formula  space group  case  functional  remark  bond distance r_Si–C (bond with the largest elongation, shear strain 36.8%) [Å]
SiC  F-43m  in shear on (001) along [100], other stresses relaxed  r²SCAN  past the peak, where the crystal may have given way  1.983